compound  system  method  remark  ⁷¹Ga quadrupolar coupling constant C_Q [MHz]
amorphous InGaZnO4 (a-InGaZnO4)  Ga atom (bonded to 4 O and 1 H; to 4 O without the defect; 1.68 Å from the defect) at interstitial H (charge -1; as H on metal; nearest metals Zn at 1.7 Å, Ga at 1.7 Å, Ga at 3.1 Å, In at 3.4 Å and In at 3.4 Å)  HSE06 on r2SCAN geometries  such values missed their lab check; a learned potential made the glass; usually not the lowest form at this charge; includes a lasting rearrangement of the glass; the sign means little, as η is near 1  20.8